Within HSE06, a FeCo3Pd2(10-10) slab in P-3m1 (slab thickness = 9.0 Å) (remark: doubtful: it includes the strain energy of another functional's geometry) is found to have a surface energy of 1.60 J/m2.
The (001) surface of WCr2 in I4/mmm (17.6 Å film) was studied in PBEsol, where its mean distance to the nearest neighbour equals 2.517 Å, its distance between the film's outermost nuclei equals 16.09 Å and its shortest distance between two atoms equals 2.495 Å.
Within r2SCAN, MgYSc2O in P4/mmm is found to have a density of states within about 0.4 eV of the Fermi level of 0.682 states/eV per atom.
Within MACE-MPA-0 (machine-learned potential), a substitutional Sn impurity at the Ni site (Sn_Ni) in trinickel nitride in P6_322 (1 of 18 replaced) is found to have a substitution energy of 1.11 eV.